| formula | symmetry | system | theory | remark | total magnetic moment per atom [μB/atom] | experiment |
|---|---|---|---|---|---|---|
| thiospinel MgCr2S4 | - | - | hybrid DFT (HSE06) | - | 0.86 | - |
| Tl3FeF6 | Fm-3m | - | DFT (r2SCAN) | - | 0.00 | - |
| Pb3Cu3Sb2WO14 | P321 | - | DFT (PBE) | - | 0.13 | - |
| GdCo3B2 | P6/mmm | - | DFT (PBE) | - | 1.15 | saturation moment per atom = 1.08 μB |
| Fe3CoNi8 | Pmmm | - | DFT (r2SCAN) | - | 1.37 | - |
| HfFe2 | Fd-3m | - | DFT (PBEsol) | - | 1.02 | saturation moment per atom = 0.973 μB (MgCu2 type) |
| Fe2Pt3Ni3 | P4mm | (001) plane strained biaxially by +2% | DFT (PBEsol) | - | 1.15 | - |
| MnCo7 | P4/mmm | - | DFT (PBEsol) | - | 1.34 | - |
| CoNi3O4 | Cmmm | ε_[001] = +1%, uniaxial | HSEsol | - | 1.12 | - |
| MnFe2 | C2/m | ε_[001] = -2.4%, uniaxial | DFT (PBEsol) | - | 0.00 | - |
| FeTe2 | P6_3/mmc | - | rev-vdW-DF2 | - | 0.53 | - |
| EuCo2Al9 | P6/mmm | - | DFT (PBEsol) | - | 0.58 | - |
| Ni5TlF12 | Cmmm | - | DFT (r2SCAN) | - | 0.08 | - |
| CdCl2-type CoCl2 | - | - | PBE+rVV10L | - | 1.00 | - |
| KLaNbRuO6 | F-43m | ε_[111] = -1.5%, uniaxial | DFT (r2SCAN) | doubtful | 0.10 | - |
| SbVSe2Te2 | P2/m | - | PBE+D3(BJ) | - | 0.00 | - |
| Ni3Co3Al2 | P-6m2 | on the lattice of Ir3Co3Al2 | revPBE | - | 0.59 | - |
| ReFeNi2 | Pmmm | - | DFT (PBEsol) | not the ground state | 0.00 | - |
| VSn2Se6 | P-3m1 | - | rev-vdW-DF2 | - | 0.13 | - |
| Ni4SiGeO8 | F-43m | - | DFT (PBE) | - | 0.57 | - |
| CrGaS2Br2 | Pmm2 | - | rev-vdW-DF2 | - | 0.50 | - |
| RuNbO4 | Cmmm | external pressure of 5 GPa | WC | - | 0.08 | - |
| Fe3Sb | Pm-3m | - | DFT (PBEsol) | - | 1.75 | - |
| Sr2CuCrO4 | P4/mmm | - | DFT (PBE) | not the ground state | 0.46 | - |
| GaVS2Se2 | Pm | - | DFT-LDA | - | 0.00 | - |
| Fe2RuPd2Ni3 | Pmm2 | (010) plane strained biaxially by +0.75% | DFT (PBE) | - | 1.17 | - |
| YMoSe3 | P3m1 | ε_[11-20] = +1.5%, uniaxial | PBE+D3(BJ) | - | 0.25 | - |
| Al2Mn | Fm-3m | - | DFT (r2SCAN) | - | 1.12 | - |
| PbLaFe2O6 | R32 | - | hybrid DFT (HSE06) | - | 0.90 | - |
| Fe2CoNi | P4/mmm | ε_[100] = -0.75%, uniaxial | DFT-LDA | - | 1.69 | - |
| PtCoSi | Pm | in the PtPdSi lattice | DFT (r2SCAN) | - | 0.37 | - |
| EuCrPb3 | Pbcm | - | PBE+U | - | 0.81 | - |